First-principles data

formula, symmetry, case, theory, volume [A^3/atom]
Hg5GaP2O, Pna21, -, r2SCAN+rVV10, 22.2
Pd5Ag2Si3, P21/m, no spin, r2SCAN meta-GGA, 14.9